Simulation summary

| Crystal | Space group | Theory | Bulk modulus [GPa] | experiment |
|---|---|---|---|---|
| TiTaW2 | P-3m1, #164 | SevenNet-0 (machine-learned potential) | 226 | - |
| Rb2SnI6 | Fm-3m, #225 | LDA | 17 | - |
| Cu4SnN4 | P-43m, #215 | PBE | 137 | - |
| Zn4SeS3 | P-43m | Stillinger-Weber (force field) | 80 | - |
| Fe3Co2Pt | P2/m, #10 | EAM (force field) | 219 | - |
| InAlPAs | P3m1, #156 | PBEsol | 69 | - |
| YIn2Cu3O6 | C2/m | SevenNet-0+D3(BJ) (machine-learned potential) | 127 | - |
| Na2TaNbO6 | R3 | MACE-MPA-0 (machine-learned potential) | 111 | - |
| Mg2Cd4ZnHgTe8 | Imm2, #44 | PET-OMat-S (machine-learned potential) | 35 | - |
| HfTi2SnO8 | Imm2, #44 | MACE-MPA-0+D3(BJ) (machine-learned potential) | 206 | - |
| wurtzite AlAs | P63mc | revPBE | 64 | AlAs (F-43m): bulk modulus = 75.3 GPa |
| Co4AlGa3 | Im-3m, #229 | r2SCAN | 202 | - |
| In4Se3S | Pm, #6 | MACE-MPA-0+D3(BJ) (machine-learned potential) | 27 | - |
| Pt2Pd3 | C2/m, #12 | EAM (force field) | 254 | - |
| Y2Sc2AlN5 | Cm, #8 | MACE-MPA-0 (machine-learned potential) | 159 | - |
| AlGaB2P4 | P-42m, #111 | PET-OMAD-S+D3(BJ) (machine-learned potential) | 118 | - |
| TiMoN2 | P-6m2, #187 | PBE | 301 | - |
| Ge4S2TeSe | Pm, #6 | LDA | 39 | - |
| Mg6CdZnO8 | P2/m, #10 | PBEsol | 160 | - |
| MgGeN2 | P3m1 | PET-OMat-S (machine-learned potential) | 125 | - |
| ScInN2 | P2/m, #10 | PET-OMat-S (machine-learned potential) | 178 | - |
| TaW2Mo2 | C2/m | EAM (force field) | 266 | - |
| Ga2AlAs2Sb | P3m1, #156 | PET-OMat-S (machine-learned potential) | 55 | - |
| ZnCd3O4 | P-43m | WC | 119 | - |
| Ga2Al2As3Sb | R3m, #160 | PET-OMat-S (machine-learned potential) | 57 | - |
| Hf5ZrN6 | P-6m2, #187 | PBEsol | 282 | - |
| Zn6SeS2Te3 | P31m, #157 | Stillinger-Weber (force field) | 89 | - |
| Ti3NbC4 | Pm-3m, #221 | r2SCAN | 278 | - |
| AgAlSSe | Cc, #9 | PBE | 57 | - |
| BaSr | Pm-3m, #221 | r2SCAN | 10 | - |
| Ba6PbSnO2 | P4/mmm, #123 | SevenNet-0+D3(BJ) (machine-learned potential) | 42 | - |
| Al4B4AsP5Sb2 | P1 | SevenNet-0 (machine-learned potential) | 88 | - |